Simulation summary

r2SCAN gives Ga-substituted AlN in the rocksalt structure (Ga cation-site fraction 83.3%) (unstressed, disorder represented by a single Ga40Al8N48 quasirandom cell) (remark: the same calculation in HSE06 missed its lab check) a calculated band gap (counting any defect levels) of 1.62 eV. transition-state theory on r²SCAN+rVV10 predicts that the reaction Si-Si + H2 → Si-H + H-Si of one molecule with one Si-Si bond in amorphous Si40C44H60 (SiC:H, [H] = 42 at.%) (at one 2.49 Å bond picked for a low product, with the attacked Si bonded to 3 C and 1 Si, and the leaving Si to 1 H, 2 C and 1 Si at angles of 96°, 107° and 119° to the bond) (remark: not checked against measurements; the glass is a bond-switching model; other bonds change too; no tunnelling or back reaction) has a log₁₀ A (pre-exponential factor A in s⁻¹, with zero-point correction, 900 °C) of 12.8. r2SCAN predicts that a P-for-Pb substitution in ordered PbZr0.5Ti0.5O3 [R3m] (3a site, CN = 9 (O), d_avg = 2.77 Å) has a no. of unpaired electrons for defect charge +1 of 0.0, a no. of unpaired electrons for defect charge 0 of 1 and a no. of unpaired electrons for defect charge -1 of 0.0. transition-state theory with Eckart tunneling on CCSD(T)//ωB97X-D3(BJ) predicts that the gas-phase addition of BH3 to MoO2Br2 to form MoH(O)(BH2O)Br2 (remark: not checked against measurements; in ωB97M-V at 300 °C it's limited by collisions, so only an upper bound; overstated, as the saddle lies below the reactants; may be far slower at low pressure; its basis overbinds saddles with such heavy atoms, so the barrier is probably too low) has a decadic logarithm of the reaction rate constant in cm³ per molecule per second at 100 °C in the high-pressure limit of -9.2, a decadic logarithm of the reaction rate constant in cm³ per molecule per second at 200 °C in the high-pressure limit of -9.3, a decadic logarithm of the reaction rate constant in cm³ per molecule per second at 300 °C in the high-pressure limit of -9.7 and a decadic logarithm of the reaction rate constant in cm³ per molecule per second at 400 °C in the high-pressure limit of -10.1. r2SCAN gives P_Rh at the Σ3 (112)[1-10] STGB in CsCl-type RhAl (substitutional at the most open Rh site, one solute per 0.87 nm²) (remark: not checked against measurements) a segregation energy E_seg (zero: solute substituting in bulk RhAl, negative: bound) of -0.78 eV. r²SCAN-D4//ωB97X-D3(BJ) gives the gas-phase dissociation GeCl2(NH3) → GeCl2 + NH3 (remark: not checked against measurements) a bond strength (BDE, 0 K) of 0.89 eV. r2SCAN predicts that an O atom (bonded to 1 In, 1 Ga and 1 Zn; 3.30 Å from the defect) at an O vacancy (charge +2; the missing O was bonded to 2 In, 1 Ga and 1 Zn; nearest metals In at 2.3 Å, In at 2.3 Å, Zn at 2.5 Å, Ga at 2.9 Å and In at 3.3 Å) in amorphous InGaZnO_x (In/Ga/Zn molar ratio 5/1/3) (remark: not checked against measurements; a learned potential made the glass; the structure isn't a minimum in HSE06; includes a lasting rearrangement of the glass; without the cell's charged background, about 0.2 eV higher per unit of positive charge; with the core hole its sign may differ) has an initial-state O 1s core-level binding energy shift relative to the O average in the defect-free film of -0.35 eV and a ΔE_B(O 1s, initial state) with respect to the same site in the defect-free cell of -0.37 eV. r²SCAN-D4//ωB97X-D3(BJ) predicts that electron-induced dipolar dissociation (DD) of an isolated Sn(CF3) molecule into Sn⁺ and [CF3]⁻ (remark: not checked against measurements) has a thermochemical threshold at 0 K of 7.91 eV. rev-vdW-DF2 gives solid Ga(C14H28NSi3)(Et)2 (C14H28NSi3 has SMILES C[Si](C)(C)[C-]([Si](C)(C)C)[Si](C)(C)c1ccccn1) (molecular solid, P-1, 2 f.u. per primitive cell, assumed isostructural with the aluminum analogue) a volumetric mass density of 1.238 g/cm3. rev-vdW-DF2 predicts that a layer of adsorbed NH on the Si-terminated IrSi(011) slab (axes labelled so that b < a < c) (supercell area of 1.57 nm²) (remark: lies above a mixture of thinner and denser layers in rev-vdW-DF2) has a φ (coverage 2.5 nm⁻²) of 4.81 eV, an average net Bader charge on each adsorbate at 2.5 nm^-2 of -1.04 e, a φ (coverage 5.1 nm⁻²) of 4.62 eV, an average net Bader charge on each adsorbate at 5.1 nm^-2 of -1.06 e, a φ (coverage 7.6 nm⁻²) of 4.59 eV and an average net Bader charge on each adsorbate at 7.6 nm^-2 of -1.08 e. r2SCAN gives the vacancy-Si pair (V_N–Si_N) in β-Si3N4 (most stable geometry for each charge state) (remark: the supercell may bias an open shell's anisotropy; not checked against measurements) a change in formation energy per unit tensile biaxial strain in the (001) plane for charge state +1 with the Fermi level at the valence band maximum of -411 meV/%, a dE_f/dε for uniaxial stress ∥ [100] (ε > 0 in tension, q = +1, E_F = E_VBM, min. over orientations) of -176 meV/% and an upper limit over orientations of the formation energy vs. tensile strain slope, uniaxial stress along [100], charge +1, Fermi energy at the valence band edge of -90 meV/%. PBEsol predicts that TiO2:Al (rutile, 2 Al_Ti + 1 V_O in 8 f.u.) (configuration: lowest energy found, film: (110) pseudomorphic on IrO2, space group: Cm, axes: ideal rutile with a ≤ b, single domain, 0 K, fixed strain) (remark: the same calculation in r2SCAN+rVV10 missed its lab check; the cell is polar, so this may be a frozen ferroelectric's response; undoped rutile TiO2 comes out much too soft) has an average static dielectric constant of 36.3, a static dielectric constant perpendicular to the film of 29.9, a zero-frequency relative permittivity along a of 35.8, an ε_b(0) of 35.8 and a static permittivity ε_c of 37.3.